Q: What does TASK give for RbKBa2P2 (space group P-4m2) (superlattice with 1/1 periodicity)?
A: The hole eff. mass (directional harmonic avg.) is 1.411 m_e.